DFT results

Compound  Space group  Theory  Result
NaPbAs  P63mc  r2SCAN+rVV10  first-order pressure coefficient of the electronic gap -81.8 meV/GPa; theoretical bandgap volume deformation potential α$_{V}$ 1.91 eV; theoretical change in the smallest direct energy gap per unit volumetric strain -1.41 eV; bulk modulus B 23.3 GPa
Ca$_{4}$N$_{2}$Te  Cmcm, no. 63  r²SCAN  first-order pressure coefficient of the electronic gap -10.2 meV/GPa; theoretical bandgap volume deformation potential α$_{V}$ 0.62 eV; theoretical change in the smallest direct energy gap per unit volumetric strain 0.23 eV; bulk modulus B 60.5 GPa
C$_{7}$H$_{2}$AgI$_{3}$O$_{2}$  P2$_{1}$/c, no. 14  r2SCAN+rVV10  first-order pressure coefficient of the electronic gap -48.6 meV/GPa; theoretical bandgap volume deformation potential α$_{V}$ 0.68 eV; theoretical change in the smallest direct energy gap per unit volumetric strain 1.78 eV; bulk modulus B 14.0 GPa
Zn$_{2}$Se$_{3}$O$_{8}$  C2/c, no. 15  r²SCAN  first-order pressure coefficient of the electronic gap -49.1 meV/GPa; theoretical bandgap volume deformation potential α$_{V}$ 1.83 eV; theoretical change in the smallest direct energy gap per unit volumetric strain 0.99 eV; bulk modulus B 37.4 GPa
BaLa2BeO5  P21/c  r²SCAN  first-order pressure coefficient of the electronic gap 12.1 meV/GPa; theoretical bandgap volume deformation potential α$_{V}$ -1.44 eV; theoretical change in the smallest direct energy gap per unit volumetric strain -1.44 eV; bulk modulus B 118 GPa
Sr$_{3}$SiO  Pnma, no. 62  r2SCAN+rVV10  first-order pressure coefficient of the electronic gap -48.4 meV/GPa; theoretical bandgap volume deformation potential α$_{V}$ 2.51 eV; theoretical change in the smallest direct energy gap per unit volumetric strain 2.51 eV; bulk modulus B 51.9 GPa
PtSiSb  P2$_{1}$/c, no. 14  r²SCAN  first-order pressure coefficient of the electronic gap 25.5 meV/GPa; theoretical bandgap volume deformation potential α$_{V}$ -3.38 eV; theoretical change in the smallest direct energy gap per unit volumetric strain -4.30 eV; bulk modulus B 133 GPa
SrMgRu2O8  P-3m1  r²SCAN  first-order pressure coefficient of the electronic gap -12.8 meV/GPa; theoretical bandgap volume deformation potential α$_{V}$ 0.80 eV; theoretical change in the smallest direct energy gap per unit volumetric strain 0.92 eV; normalized volume derivative of the magnetic moment, (V/M)(dM/dV) 0.07; bulk modulus B 62.7 GPa
Pt3P2S8  P-3m1  r2SCAN+rVV10  first-order pressure coefficient of the electronic gap -272 meV/GPa; theoretical bandgap volume deformation potential α$_{V}$ 4.76 eV; theoretical change in the smallest direct energy gap per unit volumetric strain 4.66 eV; bulk modulus B 17.5 GPa
Ru$_{2}$AuO$_{3}$F$_{6}$  Cm, no. 8  r²SCAN  first-order pressure coefficient of the electronic gap 40.2 meV/GPa; theoretical bandgap volume deformation potential α$_{V}$ -1.55 eV; normalized volume derivative of the magnetic moment, (V/M)(dM/dV) -0.16; bulk modulus B 38.7 GPa
InBiSe$_{3}$  R3m, no. 160  r2SCAN+rVV10  first-order pressure coefficient of the electronic gap -78.2 meV/GPa; theoretical bandgap volume deformation potential α$_{V}$ 2.44 eV; theoretical change in the smallest direct energy gap per unit volumetric strain 2.61 eV; bulk modulus B 31.2 GPa
CdBiSe$_{2}$Br  Pnma, no. 62  r2SCAN+rVV10  first-order pressure coefficient of the electronic gap 41.6 meV/GPa; theoretical bandgap volume deformation potential α$_{V}$ -1.70 eV; theoretical change in the smallest direct energy gap per unit volumetric strain -1.70 eV; bulk modulus B 40.8 GPa
Ba(BrO$_{3}$)$_{2}$·H$_{2}$O  C2/c, no. 15  r²SCAN  first-order pressure coefficient of the electronic gap -40.3 meV/GPa; theoretical bandgap volume deformation potential α$_{V}$ 1.37 eV; theoretical change in the smallest direct energy gap per unit volumetric strain 1.36 eV; bulk modulus B 34.0 GPa
trigonal TiTlLiF₆  No. 149  r²SCAN  first-order pressure coefficient of the electronic gap -180 meV/GPa; theoretical bandgap volume deformation potential α$_{V}$ 5.66 eV; theoretical change in the smallest direct energy gap per unit volumetric strain 5.53 eV; bulk modulus B 31.4 GPa
C$_{14}$H$_{14}$CdN$_{6}$O$_{3}$S$_{2}$  C2/c, no. 15  r2SCAN+rVV10  first-order pressure coefficient of the electronic gap -87.3 meV/GPa; theoretical bandgap volume deformation potential α$_{V}$ 1.35 eV; theoretical change in the smallest direct energy gap per unit volumetric strain 1.35 eV; bulk modulus B 15.4 GPa
PtRu$_{2}$N$_{10}$H$_{30}$Cl$_{10}$  C2/m, no. 12  r2SCAN+rVV10  first-order pressure coefficient of the electronic gap -146 meV/GPa; theoretical bandgap volume deformation potential α$_{V}$ 2.93 eV; theoretical change in the smallest direct energy gap per unit volumetric strain 2.93 eV; bulk modulus B 20.1 GPa
ZnH4C4O4  C2/c  r²SCAN  first-order pressure coefficient of the electronic gap -419 meV/GPa; theoretical bandgap volume deformation potential α$_{V}$ 2.59 eV; theoretical change in the smallest direct energy gap per unit volumetric strain 2.31 eV; bulk modulus B 6.2 GPa
AgGa2O2(PO4)  C2/c  r²SCAN  first-order pressure coefficient of the electronic gap 10.4 meV/GPa; theoretical bandgap volume deformation potential α$_{V}$ -1.03 eV; theoretical change in the smallest direct energy gap per unit volumetric strain -0.35 eV; bulk modulus B 98.6 GPa
CdAs2  P41212  r2SCAN+rVV10  first-order pressure coefficient of the electronic gap 53.9 meV/GPa; theoretical bandgap volume deformation potential α$_{V}$ -2.84 eV; theoretical change in the smallest direct energy gap per unit volumetric strain -2.75 eV; bulk modulus B 52.7 GPa
Na5MnO4  Pmn21  r2SCAN+U  first-order pressure coefficient of the electronic gap 26.2 meV/GPa; theoretical bandgap volume deformation potential α$_{V}$ -1.54 eV; theoretical change in the smallest direct energy gap per unit volumetric strain -1.08 eV; normalized volume derivative of the magnetic moment, (V/M)(dM/dV) 0.09; bulk modulus B 58.9 GPa
MnAg$_{3}$O$_{4}$  C2/c, no. 15  r2SCAN+U  first-order pressure coefficient of the electronic gap -24.2 meV/GPa; theoretical bandgap volume deformation potential α$_{V}$ 1.66 eV; theoretical change in the smallest direct energy gap per unit volumetric strain 1.90 eV; normalized volume derivative of the magnetic moment, (V/M)(dM/dV) 0.11; bulk modulus B 68.7 GPa
orthorhombic FeTe$_{2}$  -  r²SCAN  first-order pressure coefficient of the electronic gap -5.5 meV/GPa; theoretical bandgap volume deformation potential α$_{V}$ 0.54 eV; theoretical change in the smallest direct energy gap per unit volumetric strain 0.27 eV; bulk modulus B 97.2 GPa
GaFeAg$_{2}$O$_{4}$  P$\bar{3}$m1, no. 164  r2SCAN+U  first-order pressure coefficient of the electronic gap 11.4 meV/GPa; theoretical bandgap volume deformation potential α$_{V}$ -1.70 eV; theoretical change in the smallest direct energy gap per unit volumetric strain -1.80 eV; normalized volume derivative of the magnetic moment, (V/M)(dM/dV) 0.06; bulk modulus B 149 GPa
InS  P-6m2  r2SCAN+rVV10  first-order pressure coefficient of the electronic gap -33.4 meV/GPa; theoretical bandgap volume deformation potential α$_{V}$ 0.93 eV; theoretical change in the smallest direct energy gap per unit volumetric strain 0.93 eV; bulk modulus B 27.8 GPa
cubic TaScPb$_{2}$O$_{6}$  Fm$\bar{3}$m, no. 225  r²SCAN  first-order pressure coefficient of the electronic gap 3.1 meV/GPa; theoretical bandgap volume deformation potential α$_{V}$ -0.53 eV; theoretical change in the smallest direct energy gap per unit volumetric strain -0.53 eV; bulk modulus B 173 GPa
Pb2PtO6  Pnnm  r²SCAN  first-order pressure coefficient of the electronic gap 31.6 meV/GPa; theoretical bandgap volume deformation potential α$_{V}$ -2.80 eV; theoretical change in the smallest direct energy gap per unit volumetric strain -3.38 eV; bulk modulus B 88.6 GPa
C$_{2}$H$_{12}$Cl$_{4}$N$_{4}$O$_{2}$OsS$_{2}$  P$\bar{4}$, no. 81  r2SCAN+rVV10  first-order pressure coefficient of the electronic gap -43.0 meV/GPa; theoretical bandgap volume deformation potential α$_{V}$ 0.78 eV; theoretical change in the smallest direct energy gap per unit volumetric strain 0.68 eV; normalized volume derivative of the magnetic moment, (V/M)(dM/dV) 0.22; bulk modulus B 18.2 GPa
monoclinic CrAuS₄  No. 10  r²SCAN  first-order pressure coefficient of the electronic gap -34.0 meV/GPa; theoretical bandgap volume deformation potential α$_{V}$ 1.68 eV; theoretical change in the smallest direct energy gap per unit volumetric strain 0.78 eV; normalized volume derivative of the magnetic moment, (V/M)(dM/dV) 0.25; bulk modulus B 49.4 GPa
FeS6F2  P-1  r2SCAN+rVV10  first-order pressure coefficient of the electronic gap 5.7 meV/GPa; theoretical bandgap volume deformation potential α$_{V}$ -0.12 eV; theoretical change in the smallest direct energy gap per unit volumetric strain -0.37 eV; normalized volume derivative of the magnetic moment, (V/M)(dM/dV) 0.08; bulk modulus B 21.1 GPa
AuCdRbS$_{2}$  Pcca, no. 54  r2SCAN+rVV10  first-order pressure coefficient of the electronic gap -15.0 meV/GPa; theoretical bandgap volume deformation potential α$_{V}$ 0.36 eV; theoretical change in the smallest direct energy gap per unit volumetric strain -0.99 eV; bulk modulus B 24.1 GPa
CaSr$_{5}$Te$_{6}$  C2/m, no. 12  r2SCAN+rVV10  first-order pressure coefficient of the electronic gap -68.7 meV/GPa; theoretical bandgap volume deformation potential α$_{V}$ 2.56 eV; theoretical change in the smallest direct energy gap per unit volumetric strain 1.59 eV; bulk modulus B 37.3 GPa
K$_{2}$Mg[B$_{6}$O$_{7}$(OH)$_{6}$]$_{2}$·4H$_{2}$O  P$\bar{1}$, no. 2  r²SCAN  first-order pressure coefficient of the electronic gap 178 meV/GPa; theoretical bandgap volume deformation potential α$_{V}$ -3.97 eV; theoretical change in the smallest direct energy gap per unit volumetric strain -3.97 eV; bulk modulus B 22.3 GPa